First-principles data

We ran r2SCAN meta-GGA on InAlO3 in C2/m, No. 12 and found that its computed energy band gap is 3.25 eV.
We ran r2SCAN meta-GGA on NaGa2F7 in P1, No. 1 and found that its computed energy band gap is 5.43 eV.
We ran r2SCAN+rVV10 on cubic CsHgCl3 in Pm-3m and found that its computed energy band gap is 0.00 eV.
When YP (Fm-3m) is measured, the band gap is 1.0 eV. We ran HSE06 hybrid DFT on rock-salt YP in Fm-3m, No. 225 and found that its computed energy band gap is 0.00 eV.
When Ce2ThO6 in I4/mmm, No. 139 is calculated with r2SCAN meta-GGA, the computed energy band gap is 2.13 eV.
When Y2ScRu2 in I4/mmm, No. 139 is calculated with r2SCAN meta-GGA, the computed energy band gap is 0.00 eV.
We ran r2SCAN meta-GGA on Cs2Zr2O5 in C2/m, No. 12 and found that its computed energy band gap is 4.66 eV.
Measurements on AuSn2 (Pbca) find a band gap of 0 eV (a metal, no gap). When AuSn2 in P6_3mc, No. 186 is calculated with r2SCAN+rVV10, the computed energy band gap is 0.00 eV.
We ran r2SCAN meta-GGA on IrSb in P63/mmc and found that its computed energy band gap is 0.00 eV.
When NbBrCl in R-3 is calculated with HSE06+D3, the computed energy band gap is 0.64 eV.
When K2SrBr3Cl in Pmc2_1, No. 26 is calculated with HSE06 hybrid DFT, the computed energy band gap is 5.53 eV.
When Sc2CBr2 in P3m1, No. 156 is calculated with HSE06 hybrid DFT, the computed energy band gap is 1.63 eV.
We ran r2SCAN meta-GGA on Mn3GeC in Pm-3m, No. 221 and found that its computed energy band gap is 0.00 eV.
We ran r2SCAN meta-GGA on Ni2Pt4Al2H in Pm and found that its computed energy band gap is 0.00 eV.
We ran HSE06 hybrid DFT on K3SbSe4 in R3c, No. 161 and found that its computed energy band gap is 2.40 eV.
We ran r2SCAN meta-GGA on CoNiGa2Ge in P3m1, No. 156 and found that its computed energy band gap is 0.00 eV.